Computed values

amorphous multicomponent oxide with In, Ga and Zn cations in a mole ratio of 4:2:3, O atom (bonded to 4 Zn; 3.96 Å from the defect) at interstitial H (charge +1; as a hydroxyl; nearest metals Zn at 2.2 Å, Zn at 2.6 Å, In at 2.6 Å, In at 2.7 Å and In at 2.8 Å) by LAK on r²SCAN geometries (remark: such values missed their lab check; a learned potential made the glass) → nuclear quadrupole coupling constant C_Q of ¹⁷O -1.79 MHz
formation of cyclo[C(CHCH)CHCHCHCH]* and H* from cyclo[C(CHCH<sub>2</sub>)CHCHCHCH]* on the Ir(111) facet by optB88-vdW//rev-vdW-DF2 (remark: not checked against measurements) → reaction energy at infinite separation of the adsorbed species 0.15 eV
a-InGaZnO<sub>4</sub> model prepared by cooling at 270 K/ps, Zn atom (with a share of the trapped electrons; neighbours O at 1.92, 2.10 and 2.19 Å; nearest metal In at 2.68 Å; 1.73 Å from the defect) at an O vacancy (charge 0; the missing O was bonded to 1 In and 3 Zn; nearest metals In at 1.4 Å, Zn at 1.7 Å, Zn at 2.1 Å, Zn at 2.4 Å and Ga at 3.7 Å) by DFT-r2SCAN (remark: not checked against measurements; a learned potential made the glass; with the core hole its sign may differ) → initial-state contribution to the Zn 1s binding energy shift from the average over Zn atoms in the defect-free film 1.32 eV, Zn 1s BE shift (initial state only, same atom, defective minus pristine) 1.06 eV
non-crystalline In-Ga oxide of metal composition In:Ga = 3:1, O atom (bonded to 2 In and 1 Ga; 3.42 Å from the defect) (the lower in coupling of 2 such) at interstitial H (charge +1; as a hydroxyl; nearest metals In at 2.5 Å, In at 2.7 Å, In at 2.7 Å, Ga at 2.8 Å and Ga at 2.9 Å) by DFT-r2SCAN (remark: such values missed their lab check; a learned potential made the glass; includes a lasting rearrangement of the glass) → nuclear quadrupole coupling constant C_Q of ¹⁷O 5.32 MHz, electric field gradient asymmetry parameter 0.09
AbA CaC configuration of single-layer MoSSe atop single-layer MoSe<sub>2</sub> with the S face of the S-Mo-Se sandwich in contact, sites labeled bottom to top, uppercase for anions and lowercase for cations, strained to the same lattice parameter by rev-vdW-DF2 (remark: not checked against measurements) → valence band edge E<sub>v</sub> relative to the vacuum above the top surface -4.778 eV, conduction band edge with respect to the vacuum level above the slab -4.000 eV
the gas-phase dissociative electron attachment e⁻ + NiHI → NiH + I⁻ by PBE0-D3(BJ)//ωB97X-D3(BJ) (remark: not checked against measurements) → thermochemical threshold E<sub>th</sub>(0 K) -0.63 eV
HfO2 (Pca21), Al on Hf's site by DD-RSH-CAM → nearest-neighbor Al-O distance (charge state +1) 1.82 Å, off-centre displacement of the Al atom at charge +1 0.46 Å, nearest-neighbor Al-O distance (charge state -1) 1.88 Å, off-centre displacement of the Al atom at charge -1 0.26 Å
a-SiO<sub>2</sub> surface with OH coverage of 4.1 nm⁻², etch step (*O)SiF3 + H2S(g) → *OH + SiF3(SH)(g) (H2S breaking the last Si-O back bond; once the site has reacted with 2 HF), scission of the 1.60 Å bond at the Si with starting bonds Si-F 1.56, 1.57, 1.57 Å and Si-O 1.60 Å, in-plane cell area 1.45 nm² by HSE06-D3(BJ)//r²SCAN+rVV10 (remark: not checked against measurements; a better way to the gas may need less; one patch of a glass that a learned potential made; one site of one small amorphous model; the surface is metastable, as it has a lower form) → desorption energy of the gas-phase product 0.52 eV